LDA gives CsRb$_{2}$I$_{3}$ (P-3m1, no. 164) an electron effective mass of 0.29 m_0.
r2SCAN gives SrCaSb$_{2}$O$_{4}$Cl$_{2}$ (Amm2, no. 38) an electron effective mass of 0.73 m_0.
PBEsol gives HfZr$_{2}$PbO$_{8}$ (I-42m, no. 121) an electron effective mass of 0.71 m_0.
r2SCAN gives TlSbBr$_{6}$ (C2/m, no. 12) (remark: doubtful) an electron effective mass of 0.96 m_0.
OFR2 predicts that ZnAlSbTe (R3m, no. 160) has an electron effective mass of 0.13 m_0.
HSE06 gives BAl$_{4}$Sb$_{5}$ (Cm, no. 8) an electron effective mass of 0.28 m_0.
HSE06 gives CaIn2S3O (Cm) an electron effective mass of 0.28 m_0.
GLLB-SC gives MgSnSe3 (R-3) an electron effective mass of 0.10 m_0.